DFT results

At the PBEsol level, RuCoNi2PtAl5 (Amm2) (remark: doubtful: it includes the strain energy of another functional's geometry) shows an energy of mixing from RuCoNi3Al5 and RuCoPt3Al5 in the Amm2 structure of 0.246 meV/atom.